Crystal & Symmetry & Theory & Computed band gap [eV] \\
\hline
Mg$_2$SSe & P3m1, #156 & GW (G0W0@PBE) & 4.43 \\